Calculated properties

HfSc2SrGe2 in I4mm, neutral vacant Ge site (VGe) (9-fold site), relative to the pure elements, supercell of 30 atoms by PET-OMat-S (machine-learned potential) => defect formation enthalpy ΔHf 3.0 eV
orthorhombic PtSi in Pnma, (001) facet, film 6.0 angstroms in thickness by DFT (PBE) => vacuum work function 4.7 eV; vs expt.: PtSi (Pnma): work function = 4.97 eV
Mg2PCl in P-6m2, (11-20) facet, film 9.0 angstroms in thickness by r2SCAN meta-GGA => VBM depth below vacuum 5.2 eV
Zn2PBr in R3m, ultrathin sheet, 4L by BLYP+D3 (remark: doubtful) => vacuum work function 3.8 eV